Formula & Symmetry & System & Functional & Remark & Result & measured \\
\hline
YScIn$_{2}$N$_{4}$ & I$\bar{4}$m2 & - & mBJ & - & median energy of optical excitations 5.956 eV & - \\
Hf2Co4MgZn & Amm2 & - & r2SCAN & - & mean density of states in a window of roughly ±0.2 eV centred on E$_{F}$ 0.328 states/eV per atom & - \\
Cs2HfClBr5 & I4mm & - & HSE06+BSE & - & ground-state direct-exciton binding energy 1.372 eV; energy of the first bright exciton 3.354 eV; refractive index n at 589 nm with electron-hole interaction 2.016 & - \\
Hf$_{2}$NbAl & Cmcm & -2% uniaxial strain along [001] & PBEsol & - & V/N 19 A^3/atom & - \\
PtS2 & P-3m1 & on the lattice of NiS2 & r2SCAN & doubtful: the gap is so narrow that the bands may be crossed or inverted & theoretical energy gap 0.1 eV & unstrained PtS2 (phase not stated): band gap = 1.03 eV (indirect) \\
TaRu$_{2}$Co & Pmm2 & - & r2SCAN+rVV10 & - & V/N 14 A^3/atom & - \\
BaSrZr$_{2}$O$_{6}$ & Imm2 & +2% uniaxial strain along [100] & r2SCAN & - & V/N 15 A^3/atom & - \\
chalcopyrite silver aluminum telluride & - & -3% biaxial strain in the (100) plane & HSE06 & - & electron effective mass m* 0.14 m₀ & - \\
KUCuS$_{3}$ & Cmcm & +1.5% uniaxial strain along [001], other dimensions held & BEEF-vdW & - & mean density of states in a window of roughly ±0.4 eV centred on E$_{F}$ 0.639 states/eV per atom; spin polarisation near the Fermi level 99.69 %; largest single-site spin moment (m$_{max}$) 2.066 Bohr magnetons & - \\
Mg2Cd5Te7 & R3m & +0.75% biaxial strain in the (0001) plane & HSE06 & - & V/N 35 A^3/atom & - \\
Pb$_{3}$SnS$_{4}$ & Cmmm & - & PBEsol & - & V/N 25 A^3/atom & - \\
CsAgAu$_{2}$Se$_{2}$ & C2/c & - & HSE06 & - & theoretical energy gap 2.7 eV & - \\
CaMg$_{2}$Co & Cmcm & - & SevenNet-l3i5 (machine-learned potential) & - & compression modulus 34 GPa & - \\
TiCr$_{2}$AlC$_{2}$ (chromium titanium aluminum carbide) & P6$_{3}$/mmc & - & AM05 & doubtful: it includes the strain energy of another functional's geometry & heat of formation -0.4 eV per atom & - \\
Cu$_{2}$HgSnSTe$_{3}$ & Cm & - & BEEF-vdW & - & mean density of states in a window of roughly ±0.2 eV centred on E$_{F}$ 0.078 states/eV per atom & - \\
Li$_{2}$MnGeSe$_{4}$ & I$\bar{4}$2m & - & HSE06 & doubtful & electron effective mass m* 0.59 m₀ & - \\
Sr$_{2}$MoAgO$_{6}$ & C2/m & on the lattice of Ba2MoAgO6 & SCAN & - & mean density of states in a window of roughly ±0.2 eV centred on E$_{F}$ 0.456 states/eV per atom & - \\
CdBiAsO$_{5}$ & P$\bar{1}$ & +3% biaxial strain in the (001) plane & r2SCAN & - & electron effective mass m* 1.07 m₀ & - \\
MgZn$_{6}$Te$_{7}$ & R3m & - & PET-OMat-S (machine-learned potential) & - & Voigt–Reuss–Hill shear modulus 17.46 GPa; VRH-averaged elastic modulus E 45.62 GPa; stiffness matrix element C11 66.46 GPa; stiffness matrix element C12 27.29 GPa; stiffness matrix element C13 22.67 GPa; stiffness matrix element C33 75.56 GPa & - \\
Hf$_{4}$TeS & P$\bar{6}$m2 & P-6m2 order with 50% unlike pairs & PET-OMAD-S (machine-learned potential) & - & stiffness matrix element C44 90.66 GPa; maximum zone-centre vibrational frequency of the computational cell 292.4 1/cm; energy per atom referenced to the P$\bar{6}$m2-ordered phase with 0% unlike pairs 47.57 meV atom⁻¹; ν$_{VRH}$ 0.263; polycrystalline longitudinal sound velocity 4.183 km s⁻¹; polycrystalline shear wave velocity 2.370 km s⁻¹ & - \\
MnNF & Pmn2$_{1}$ & at 8 GPa & LDA & - & theoretical energy gap 0.0 eV & - \\
Ga$_{6}$P$_{4}$SbAs & C222 & - & GFN1-xTB (tight binding) & - & lowest q = 0 optical phonon frequency ν$_{opt}$ (minus sign if imaginary) 57.66 1/cm & - \\
O$_{2}$ClF & Cc & - & PBEsol+D3 & - & V/N 14 A^3/atom & - \\
As$_{2}$SSe$_{2}$ & C2/m & at 0.5 GPa & HSE06+D3(BJ) & - & theoretical minimum direct energy gap 1.253 eV; directional harmonic mean hole mass ⟨1/m$_{h}$*⟩⁻¹ 0.423 m₀; median energy of optical excitations 3.453 eV & - \\